{"compound": "ordered Na₂Ba₀.₂₅Sr₀.₇₅", "space_group": "#156", "method": "r2SCAN meta-GGA", "color coordinate L*": 93, "a*": -1, "CIE b*": 5, "colour coordinate C* (CIELAB)": 5}